Simulation summary

Calculations on H at the Σ5 (001) twist grain boundary in fcc Cu (1.56 solute atoms per nm²) with DFT-r2SCAN (remark: this method missed its lab check) yield a most negative segregation energy among the sites, from the most stable site in bulk Cu (negative = attractive) of -0.19 eV.
With rev-vdW-DF2//r2SCAN+rVV10, we obtain for the reaction O-SiH2I* + N2O → O-SiHI(OH)* + N2 (oxidant's insertion; following O-H* + SiH2I2 → O-SiH2I* + HI; the grafted Si is bonded to one O of the surface) on OH-terminated α-cristobalite SiO2(101) with 4.9 OH nm⁻² as single silanols (1.63 nm² cell) (remark: not checked against measurements) a binding energy of the reactant to the surface (negative if bound) of -0.27 eV, an overall reaction energy ΔE (isolated reactants → isolated products) of -3.84 eV, a reaction energy ΔE at the best site sampled, with reactants and products at infinite separation of -3.95 eV, an energy of the adsorbed products relative to the separated reactants, prior to desorption of -3.96 eV and a desorption energy of the gas-phase product of 0.12 eV.
With rev-vdW-DF2, we obtain for the reaction Ru(EtCp)2* → Ru(cyclo[C(CHCH3)CHCHCHCH])(EtCp)* + H* on Al-terminated RuAl(100) precovered with 2.5 CH3 per nm² (1.61 nm² cell) a TS C···H distance (bond cleavage) of 1.58 angstrom, a magnitude of the imaginary vibrational wavenumber at the saddle point, slab kept rigid of 1276 cm⁻¹, a net Bader charge of the adsorbate at the transition state of -0.63 e and a ΔE_ZPE‡ for the forward reaction of -0.18 eV.
With r2SCAN molecular dynamics, we obtain for the recoil ejection of O from the surface of initially bare TiN(100) with 1.4 O_N substitutions per nm² (kick along the outward normal to the O atom, which has 5 O-Ti bonds to the surface and lies 0.14 Å below the highest atom, 0.71 nm² cell at 0 K, one trajectory after a recoil of 8.929 eV) a ΔPE at 5.25 fs of 0.54 eV, a ΔPE at 10.77 fs of 1.71 eV, a ΔPE at 15.81 fs of 2.99 eV, a ΔPE at 22.83 fs of 4.72 eV, a ΔPE at 31.69 fs of 6.28 eV and a ΔPE at 41.08 fs of 7.26 eV.
Calculations on Ga impurity at the bcc-Mo Σ11(332)[1-10] STGB (substituting for Mo 1.9 Å from the boundary plane, one solute atom per 0.93 nm²) with DFT-r2SCAN (remark: this method missed its lab check) yield an impurity segregation energy with respect to the substitutional position in bulk Mo (negative = attractive) of -0.37 eV.
With rev-vdW-DF2, we obtain for an ordered monolayer of the amine C18H39N (R-NH2 → RNH2*, R = octadecyl) on Pt(111) (clean surface) (5 molecules per nm², 1 per cell) (remark: this kind of calculation missed its lab check; such changes were mostly too negative) a change in work function after coating (Δφ) of -3.70 eV.
With DFT-PBEsol, we obtain for the band of the Al-N stretch of N bonded to Al and two C (mixed with the symmetric N-C stretch of CH3 bonded to N; one mode per cell) at the reacting site after the step SiMe3(NMe2) → SiMe3* + NMe2* on bare (111)-oriented Al (1.1 nm² cell) (remark: not checked against measurements; the product may have lower forms) an IR intensity per cell from the dynamic dipole normal to the surface of 1.3 km/mol.
With r2SCAN+rVV10, we obtain for the etch step (*GeH)(*Si)2SiH + Cl2(g) → (*GeH)(*Si)SiHCl + *SiCl (Cl2 breaking the Si-Si back bond) on H-terminated Si0.5Ge0.5(100)-(2×1) with one H per dimer atom (at the Si that starts bonded to H at 1.49, Si at 2.35, Si at 2.36 and Ge at 2.46 Å, whose 2.36 Å bond breaks, 1.22 nm² cell) (remark: not checked against measurements; one random arrangement of the alloy) an adsorption energy ΔE_ads of the unreacted species (more negative = more strongly bound) of -0.30 eV and an E(product) − E(separated reactants) of -2.27 eV.
With DD-PBE0 on r2SCAN geometries, we obtain for an Pd atom inserted into amorphous InGaZnO4 (charge +2, Fermi level at mid-gap, mean over cells' lowest sites) (remark: not checked against measurements; a learned potential made the glass) a solution energy relative to a free Pd atom of -3.72 eV.
Calculations on gaseous La(OH)(OiPr) (name: hydroxo(isopropoxo)lanthanum) with ωB97M-V//ωB97X-D3(BJ) (remark: not checked against measurements) yield an adiabatic ionization potential of 4.71 eV.
With LAK ΔSCF on r2SCAN geometries, we obtain for a metal with a share of the trapped electrons at interstitial H (charge -1; with two electrons trapped on metals) in InGaZnO4 in the amorphous phase (remark: not checked against measurements; a learned potential made the glass; without the cell's charged background, about 0.2 eV higher per unit of positive charge; some sites may ionize in a larger cell; some sites aren't minima in HSE06; most sites include a lasting rearrangement of the glass; most sites are probably less stable than at charge +1) a mean In 3d core-level binding-energy shift over 68 In sites (relative to the In mean in the defect-free film) of -0.46 eV, an In 3d XPS binding-energy shift from the element's average in the defect-free film (lowest of 68 sites occupied by In) of -1.15 eV, an In 3d core-level shift (CLS) from the mean In 3d BE of the defect-free film, maximum across the 68 sites that are In of 0.40 eV and an avg. ΔBE(In 3d) (19 sites bonded to 3 O, vs. mean In BE of the defect-free film) of -0.33 eV.
Calculations on the reaction of NbH2Cl3 with H2 to form NbH3Cl2 and HCl in the gas phase with PW6B95-D3(BJ)//ωB97X-D3(BJ) (remark: the same calculation in ωB97M-V missed its lab check on transition metals' reaction enthalpies) yield an enthalpy of reaction at 298 K of 122.3 kJ mol⁻¹.
With r2SCAN+rVV10//rev-vdW-DF2, we obtain for SiH3CH3 adsorbed on Si-terminated IrSi(011) (axes b < a < c) precovered with 8.9 Cl per nm² (1.57 nm² cell) (remark: the same calculation in rev-vdW-DF2 missed its lab check on clean surfaces) an adsorption energy E_ads (negative = bound) of -0.26 eV.
Calculations on an O atom (bonded to 2 In and 2 Ga; 2.70 Å from the defect) at an O vacancy (charge 0; the missing O was bonded to 3 Ga; nearest metals Ga at 1.5 Å, Ga at 2.0 Å, Ga at 2.1 Å, In at 3.5 Å and Ga at 3.7 Å) in amorphous In-Ga oxide (In:Ga = 1:5) with HSE06 on r2SCAN geometries (remark: such values missed their lab check; a learned potential made the glass) yield a C_Q (e²qQ/h) of ¹⁷O of -4.39 MHz.
With DFT-r2SCAN, we obtain for Sb substituting for Si at the coincidence interface of B20 CoSi(001) with N-terminated TiN(111) (one solute atom per 1.15 nm², matched at 6:15 surface cells, rotated by 0°, TiN strained by 1.5% and -2.4%) (remark: not checked against measurements; an idealized interface, with no sites tried inside the TiN; r2SCAN probably overstates its magnetism; may not be fully relaxed; the host has moments that may be an artifact; the interface was relaxed in a higher electronic state) a surface segregation energy from a substitutional site in bulk CoSi to the TiN fracture surface (negative if favorable) of -2.04 eV.
Calculations on Si–N bond scission in aqueous Si(NH2)3-NHSi(CH3)3, a molecular model of SiCN, by H2O with the aid of H3PO4 (3 further explicit waters, etchant at 1 mol/L, an alternative to the lowest path found, associative path) with r2SCAN-D4/SMD//B3LYP-D4 (remark: this method missed its lab check; rough, as a constrained structure stands in for a saddle; ωB97M-V's Si-N barriers are far below those from measured etch rates) yield a Gibbs free energy barrier at 25 °C (largest rise from the reactants or any preceding minimum) of 42.7 kJ mol⁻¹.
With DFT-PBEsol, we obtain for Co (P63/mmc) (in hydrostatic tension) a d(Co–Co) of the most stretched bond at a mean linear strain of 0% of 2.439 angstrom, a d(Co–Co) of the most stretched bond at a mean linear strain of 0.8% of 2.459 angstrom, a d(Co–Co) of the most stretched bond at a mean linear strain of 2% of 2.488 angstrom, a d(Co–Co) of the most stretched bond at a mean linear strain of 4% of 2.538 angstrom and a d(Co–Co) of the most stretched bond at a mean linear strain of 6% of 2.588 angstrom.
Calculations on an extra Ru atom in amorphous SiBCN with 8% H (charge +1, mean over cells) with HSE06 on r2SCAN geometries (remark: not checked against measurements; the glass is a bond-switching model; charge or spin leaves the guest in some cells; an electronic state is unsure; the guest binds to a flaw of the glass in some cells; a lower path may be missing) yield a ΔE‡ for 10 Å migration from the lowest-energy site of 2.36 eV.
Calculations on an Al atom (bonded to 1 F at 1.71 Å and 4 O at 1.82 to 2.05 Å; bonded to the added F; 2.2 Å into the amorphous Al2O3 from the interface) at an As dangling bond (backed by one As, one Ga and one In) with added F (charge -1; spin moment 1 μB; 0.2 Å into the In0.5Ga0.5As from the interface) in a stack of Al2O3 on As-terminated In0.5Ga0.5As(001) with PBEsol ΔSCF on HSE06 geometries (remark: atoms' shifts narrowly missed their lab check; one small model of the interface; the alloy is an ordered stand-in; the passivant doesn't stay bonded at the defect; the defect has rebonded away from its first site; the frozen core made Al's shifts 12% off in test molecules) yield an initial-state (IS) core-level shift ΔE_IS of Al 2p, with the mean binding energy inside the defect-free amorphous Al2O3 taken as zero of -0.78 eV and a core-hole relaxation contribution to the Al 2p chemical shift vs. the defect-free a-Al2O3 interior average of -0.06 eV.
With r2SCAN+rVV10 on rescaled rev-vdW-DF2 geometries, we obtain for Sc_Si in CoSi(100) (Co/Si-terminated, site depth 3.0 Å) (remark: the same calculation in rev-vdW-DF2 missed its lab check on pure metals; the slab may have a lower magnetic state) a segregation energy relative to the equivalent site 4.4 Å below the surface (negative if this site is favored) of -0.11 eV.
With rev-vdW-DF2, we obtain for NbI5 adsorbed on the Si-terminated NbSi2(10-12) surface pre-covered by 9.8 H nm⁻² (1.53 nm² cell) (remark: the surface itself rearranges; the layer rearranges into a higher form than its reference, and a lower one may exist) a shortest interfacial Nb–Si bond, adsorbate Nb to surface Si of 2.56 angstrom, a minimum Nb(ads)-Nb(surf) bond distance of 3.48 angstrom, a shortest interfacial I–Si bond, adsorbate I to surface Si of 2.97 angstrom, a shortest interfacial I–Nb bond, adsorbate I to surface Nb of 2.92 angstrom and a length of the longest Nb-I bond within the adsorbed species of 3.02 angstrom.
With harmonic transition-state theory on RPBE//rev-vdW-DF2, we obtain for the reaction TiCl4* → TiCl3* + Cl* on Si/Ti-terminated Ti5Si3(0001) (remark: the program warned about an electronic state; it probably has a faster way to split) a log10 of the rate constant of the forward reaction in s⁻¹ at 200 °C of 11.3, a log10 of the rate constant of the forward reaction in s⁻¹ at 300 °C of 11.6, a log10 of the rate constant of the forward reaction in s⁻¹ at 400 °C of 11.7, a log10 of the reverse rate coefficient in s⁻¹ per surface site at 300 °C, for unit coverages of the reacting species of -5.6 and a log10 γ at 300 °C, γ = reaction probability per gas-surface collision of 0.0.
Calculations on a P-on-Al substitution in aluminum nitride (net spin 0 μB at charge +2 and 1 μB at charge +1) with HISS (remark: one charge is never the lowest (negative U); from an extrapolated curve; such values missed their lab check) yield a reorganisation energy λ for q = +1, starting at the q = +2 equilibrium geometry of 1.45 eV and a HR factor, q = +1, starting at the q = +2 geometry of 22.
With DD-r2SCAN, we obtain for a pair made of a Zn-on-Ga substitution and a Sn-on-Ga substitution in beta-gallium oxide (in its lowest form at each charge) (remark: not checked against measurements) a lowest principal elastic dipole moment at charge 0 (positive sign: defect expands the lattice) of 10.4 eV, an intermediate principal elastic dipole component, charge 0 (sign convention: positive = expansive) of 12.2 eV and a largest eigenvalue of the defect force-dipole tensor at charge 0 (positive when the defect expands the lattice) of 13.2 eV.
Calculations on gaseous Ni(tmeda)Cl2 (10 Pa in 100 Pa of N2, tmeda: tetramethylethylenediamine) with unimolecular rate theory on CCSD(T)//PBE0-D3(BJ) (remark: the same calculation in ωB97M-V missed its lab check on main-group rates; the program warned about an electronic state) yield an upper-limit log10 k_tot (k_tot in s⁻¹), single-step unimolecular dissociation, all channels, 100 °C of -16.7, an upper-limit log10 k_tot (k_tot in s⁻¹), single-step unimolecular dissociation, all channels, 200 °C of -9.4, an upper-limit log10 k_tot (k_tot in s⁻¹), single-step unimolecular dissociation, all channels, 300 °C of -4.5, an upper-limit log10 k_tot (k_tot in s⁻¹), single-step unimolecular dissociation, all channels, 400 °C of -1.2 and a temperature at which the upper bound on the total single-step unimolecular decomposition rate constant reaches 0.01 s⁻¹ of 370 °C.
With optB88-vdW//rev-vdW-DF2, we obtain for Ir(EtCp)(chd) adsorbed on Ir(211) precovered with 5.5 H per nm² (1.82 nm² cell, chd: 1,3-cyclohexadiene) (remark: the same calculation in rev-vdW-DF2 missed its lab check on clean surfaces; an adsorbate's ring lies on the surface, and has nearly left its metal) an adsorption energy E_ads (negative = bound) of -3.42 eV and a ΔΔE_ads vs. clean surface (positive = weaker binding) of 1.42 eV.
With binary-encounter-Bethe (BEB) theory on Hartree-Fock orbitals with an ωB97M-V threshold, we obtain for gaseous SiHClBr (name: bromochlorosilyl radical) (remark: this method missed its lab check) a total electron-impact ionization cross section at the peak of 10.4 Å².
With RPBE//r2SCAN+rVV10, we obtain for the ligand transfer F* + SiFCl3 → Cl* + SiF2Cl2, which hands Cl to a top Li atom (originally bonded to 5 F) on LiF(100) slab (1.18 nm² cell) (remark: not checked against measurements) an adsorption energy E_ads prior to reaction, with negative values for exothermic adsorption of 0.26 eV, an overall reaction energy, separated reactants to separated products of -0.02 eV, a ΔE_rxn (separated reactants → adsorbed products, before desorption) of 0.20 eV and a product desorption energy of -0.22 eV.
With r2SCAN on HSE06 geometries, we obtain for Nb on Hf's site next to a vacancy of O in monoclinic HfO2 (P21/c) (charge -3, spin 1, on the O site with 3 Hf at a mean 2.08 Å, about C1 symmetry, nucleus: O with 3 Hf at 2.07 to 2.15 Å, 2.83 Å from the atom with the most spin) (remark: the ground state is unsure; in a test radical the isotropic part was over 25% off the all-electron value) a ¹⁷O A_iso of -8.05 MHz and an axial component of the ¹⁷O hyperfine tensor, (A∥ − A_iso)/2 of -1.26 MHz.
With DFT-r2SCAN, we obtain for In diffusion via vacancies in rhodium aluminide (Pm-3m) (on Al's site, paired with a vacancy of Al) (remark: this method missed its lab check) a Q at fixed vacancy concentration of 2.08 eV.
Calculations on interstitial H near the interface of orthorhombic HfO2(100) on amorphous SiO2 (4.0 Å into the orthorhombic HfO2 from interface 2, bonded to 1 O at charge +1, bonded to 3 Hf at charge -1) with DFT-HSE06 (remark: one site in one model; a metastable level; the H stays a proton, with its electrons on the stack's own atoms; this method missed its lab check) yield a thermodynamic transition level (+1/0) with respect to the valence band maximum of orthorhombic HfO2 of 5.22 eV, an ε(+1/0) below the CBM of orthorhombic HfO2 of 0.81 eV, an E_t − E_v (+1/0), a-SiO2 of 5.62 eV, a conduction band minimum of amorphous SiO2 minus the (+1/0) charge transition level of 1.85 eV, a thermodynamic transition level (0/-1) with respect to the valence band maximum of orthorhombic HfO2 of 2.76 eV and an ε(0/-1) below the CBM of orthorhombic HfO2 of 3.27 eV.
Calculations on an In atom (bonded to 5 O; to 6 O without the defect; 1.88 Å from the defect) at an O vacancy (charge 0; the missing O was bonded to 3 In; nearest metals In at 1.8 Å, In at 1.9 Å, In at 2.2 Å, Zn at 3.4 Å and Zn at 3.5 Å) in amorphous In-Zn oxide (In:Zn = 5:1) with DFT-r2SCAN (remark: such values missed their lab check, which had only other elements; a learned potential made the glass; it may ionize in a larger cell; includes a lasting rearrangement of the glass) yield a ¹¹⁵In NQCC (C_Q) of -118 MHz and an asymmetry parameter η of the electric field gradient tensor of 0.44.